Formula & Symmetry & Case & experiment & Method & Remark & Result \\
\hline
ordered Cd$_{0.5}$Zn$_{0.5}$Te & P$\bar{4}$m2 & - & - & PBEsol0 & - & calculated widest DOS gap near the Fermi level E$_{F}$ 2.371 eV; calculated HOMO-LUMO gap 2.371 eV \\
ordered Ta$_{1.5}$Nb$_{0.5}$O$_{5}$ & Pm & substitutional fluorine on the oxygen site (site 8 of 10), 5% F & - & r²SCAN & - & calculated widest DOS gap near the Fermi level E$_{F}$ 2.268 eV; calculated HOMO-LUMO gap 0.000 eV \\
MgZnGe$_{2}$O$_{6}$ & R3 & - & - & HSE06@PBE & - & calculated widest DOS gap near the Fermi level E$_{F}$ 4.529 eV; calculated HOMO-LUMO gap 4.529 eV \\
HfNiSi & I-4m2 & under -0.75% of biaxial strain in the (001) plane (on the ordered crystal's own axes) & - & r²SCANh & - & calculated widest DOS gap near the Fermi level E$_{F}$ 1.108 eV; calculated HOMO-LUMO gap 1.108 eV \\
GaAlN2 & P3m1 & - & - & PBEsol & - & calculated widest DOS gap near the Fermi level E$_{F}$ 2.720 eV; calculated HOMO-LUMO gap 2.720 eV \\
InGa$_{3}$Al$_{2}$P$_{6}$ & Pmm2 & - & - & r²SCAN+D3(BJ) & - & calculated widest DOS gap near the Fermi level E$_{F}$ 1.695 eV; calculated HOMO-LUMO gap 1.695 eV \\
ordered MoS$_{1.25}$Se$_{0.75}$ & P3m1 & - & - & HSEsol & - & calculated widest DOS gap near the Fermi level E$_{F}$ 0.591 eV; calculated HOMO-LUMO gap 0.591 eV \\
InF$_{3}$ & R$\bar{3}$c & substitutional lead on the indium site, 1 in 8 & undoped InF3 (R-3c): band gap 8.2 eV & rSCAN & doubtful & calculated widest DOS gap near the Fermi level E$_{F}$ 2.467 eV \\